First-principles data

The recoil ejection of Zn(SH) from the surface of zinc-blende ZnS(110), with one H2S for each top Zn, a third of them split into SH and H (kick along the outward normal to the group Zn(SH) as a whole, which has 3 Zn-S bonds to the surface and whose Zn lies 2.71 Å below the highest atom, 1.22 nm² cell at 0 K, one trajectory after a recoil of 10.83 eV) was studied in r²SCAN molecular dynamics, where its kinetic energy of the Zn(SH) centre-of-mass motion normal to the surface after 275.52 fs equals 0.49 eV.